Computed values

formula, symmetry, system, functional, remark, result
clean (111) surface of platinum, -, "Al atom (in C2H5Al; bonded to C, and to 3 Pt of the surface) of reacted AlEt3 (split into C2H5Al (on Pt) and 2 × C2H5 (on Pt)), 0.94 nm⁻² coverage", r2SCAN ΔSCF on r2SCAN+rVV10 geometries, not checked against measurements; other products may be lower, "core-level Al 2p3/2 binding-energy shift (relative to Al bonded to 3 C in gaseous AlEt3, after adding the adsorbate-free surface's work function) -0.84 eV; initial-state part of the Al 2p3/2 shift (relative to Al bonded to 3 C in gaseous AlEt3, after adding the adsorbate-free surface's work function) 2.16 eV; final-state (screening) part of the Al 2p3/2 shift (relative to Al bonded to 3 C in gaseous AlEt3, after adding the adsorbate-free surface's work function) -3.00 eV"
interstitial O in amorphous Ga-Zn-O with an Ga/Zn atomic ratio of 5/1, -, "at a site where it rests at charge 0 as a peroxide ion, with O bonded to Ga at 1.90 Å, Ga at 2.23 Å, Zn at 2.36 Å, and O bonded to Ga at 1.96 Å, Ga at 2.08 Å", HSE06 (relaxed in HSE06), "a learned potential made the glass; not checked against measurements, and a related check on crystals missed; one site in one model; a lower form exists", (−1/−2) defect level below the bottom of the conduction band 2.19 eV; (0/−2) defect level above the top of the valence band 1.83 eV; (−1/−2) defect level above the top of the valence band 1.47 eV
Si2Cl6 adsorbed on Si-terminated IrSi(011) (axes b < a < c) precovered with 7.6 Cl per nm², -, 1.57 nm² cell, rev-vdW-DF2, -, net Bader charge of the adsorbate 0.01 e; Δφ on adsorption -0.03 eV; maximum harmonic vibrational wavenumber of the adsorbate 595 cm⁻¹
"monoclinic ZrO₂ (P21/c) alloyed with Ge and Sn at 3.12% and 3.12% of the metal sites, respectively", -, "relaxed lattice parameters and positions (zero stress), one Zr₃₀GeSnO₆₄ SQS, no configurational averaging", HSE06, not checked against measurements, shortest lattice parameter of the pseudocubic cell 5.140 angstrom; intermediate pseudocubic lattice parameter 5.161 angstrom; largest of the three pseudocubic cell lengths 5.349 angstrom
"monoclinic HfO₂(001) after fluorination, with 7.6 F atoms/nm² in bridge sites", -, "F atom (bonded to N; one of 3 alike) of intact adsorbed NF3, 0.95 nm⁻² coverage", r2SCAN ΔSCF on r2SCAN+rVV10 geometries, "not checked against measurements; one of several forms of this termination; the surface is metastable, as it has a lower form; at best metastable, as a reacted form is lower; less sure, as electrons probably drifted into a level that the hole pulls down", F 1s XPS chemical shift referenced to the F atom bonded to N in the free NF₃ molecule -0.53 eV; final-state relaxation contribution to the F 1s chemical shift from fluorine bonded to nitrogen in the free NF₃ molecule -1.52 eV
the aqueous cleavage of the Si-O bond of SiF3-OH by H3PO4, -, "3 further explicit waters, etchant at 1 mol/L, associative path", r2SCAN-D4/SMD//B3LYP-D4, this method missed its lab check, "Gibbs free energy of the first intermediate (adduct) relative to the separated reactants at 25 °C 5.6 kJ mol⁻¹; ΔG of TS2 vs. separated reactants (H transfer, 25 °C) 15.4 kJ mol⁻¹; G(INT2, adduct) − G(separated reactants) at 25 °C 16.3 kJ mol⁻¹; ΔG_PC relative to isolated reactants (T = 25 °C) 36.6 kJ mol⁻¹"
ZnSnO₃ in the amorphous state, -, "reaction Sn-O + HF → Sn-F + H-O of one molecule with one Sn-O bond, for cleavage of one typical Sn–O bond of length 2.08 Å, Sn center bound to 6 O, departing O bound to 2 Zn and 2 Sn, angles at O of 100°, 102° and 129° to the bond", r2SCAN+rVV10, this method missed its lab check on reaction energies; a learned potential made the glass; other bonds change too; the search is unsure in glasses with a metal; the molecule falls apart with no barrier; the attacked bond doesn't fully break; includes a lasting rearrangement of the glass, "ΔG_r (T = 25 °C, p_i = 1 bar for every gas) 0.19 eV; ΔG_r (T = 400 °C, p_i = 1 bar for every gas) 0.76 eV; ΔG_r (T = 900 °C, p_i = 1 bar for every gas) 1.50 eV"
gas-phase ligand exchange Ir(EtCp)(CO)2 + AlCl3 → IrCl(CO)2 + Al(EtCp)Cl2, -, -, PBE0-D3(BJ)//ωB97X-D3(BJ), not checked against measurements, "TS enthalpy at 298 K relative to separated reactants (singlet pathway, step 1 of 2) 30.4 kJ mol⁻¹"
amorphous Al2O3 on amorphous InGa3Zn2O8, -, In atom (bonded to 6 O at 2.06 to 2.41 Å; 2.3 Å from the defect's centre; 5.4 Å into the amorphous InGa3Zn2O8 from the other interface) at an O vacancy (charge 0; 6.5 Å into the amorphous InGa3Zn2O8 from the interface) in a stack, r2SCAN ΔSCF on HSE06 geometries, atoms' shifts narrowly missed their lab check; one small model of the interface, indium 3d binding energy minus its average over the interior of the amorphous InGa₃Zn₂O₈ lacking the defect 0.21 eV
a-InGaZnO (In:Ga:Zn = 1:2:1), -, "O atom (neighbours Ga at 1.85 Å (which has 4 O), Ga at 1.87 Å (4 O), Zn at 1.92 Å (3 O); 2.66 Å from the defect) at an O vacancy holding one H (charge +1; as H on metal; the missing O was bonded to 2 In, 1 Ga and 1 Zn; nearest metals Zn at 2.0 Å, In at 2.2 Å, In at 2.3 Å, Ga at 2.5 Å and In at 3.3 Å)", LAK on r2SCAN geometries, such values missed their lab check; a learned potential made the glass, C_Q (e²qQ/h) of ¹⁷O 4.21 MHz; η (EFG) 0.83
gas-phase ligand exchange TiHCpCl2 + SiH4 → TiH2CpCl + SiH3Cl, -, -, CCSD(T)//ωB97X-D3(BJ), "not checked against measurements; the saddle lies below the separated products; its basis overbinds saddles with such heavy atoms, so the barrier is probably too low", enthalpy barrier at 298 K with respect to the free reactants on the singlet potential energy surface 87.9 kJ mol⁻¹
SnO₂ in the amorphous state, -, "one Ne atom, at one cell's bottleneck, in a ring of 5 Sn and 5 O atoms, centred 1.67 Å from the nearest atom of the undisturbed glass, closest contact Ne to O 2.22 Å", transition-state theory on r2SCAN+rVV10, not checked against measurements; a learned potential made the glass; uncertain by an order of magnitude or more; a real film may be far more permeable, log10 of that cell's dilute-gas permeability in mol/(m s Pa) at 25 °C -44.5; log10 of that cell's dilute-gas permeability in mol/(m s Pa) at 200 °C -33.3; log10 of that cell's dilute-gas permeability in mol/(m s Pa) at 400 °C -27.6
gaseous SiCl4, -, name: silicon tetrachloride, G0W0@ωB97X-D3(BJ)//ωB97X-D3(BJ), not checked against measurements, "binding energy of occupied level 6, counted from the highest, with levels of like energy grouped 25.9 eV; binding energy of occupied level 7, counted from the highest, with levels of like energy grouped 27.2 eV"
near-interface V_Si in a SiO₂/Si₀.₅Ge₀.₅(001) stack (Si₀.₅Ge₀.₅ strained to Si), -, "z = 0.6 Å into a-SiO₂ (z = 0 at interface 1), bonding neighbors: 1 Ge, 2 O, 1 Si", HSE06, one site in one model; its rebonding leaves an atom further out short of a bond; this method missed its lab check, "Fermi contact coupling of 73Ge at the atom carrying the most spin, charge state -1 -149.5 MHz"
rutile magnesium fluoride, "P4₂/mnm, #136", Bi-for-Mg substitution (Bi_Mg), HSE06, -, "shortest Bi–F separation, defect charge -3 2.34 angstrom; Bi displacement from the ideal lattice site, charge state -3 1.00 angstrom"
Cu, Fm-3m, "cleavage through a sheet of Se on Cu sites in the (100) plane, 3.92 Se per nm² or 1 per 4 primitive cells of the plane, neutral cell, cut between atomic planes 1.79 Å apart, with Se on the relaxed surface after cleaving", r2SCAN, -, E_vac − E_F (of the face with Se) 4.61 eV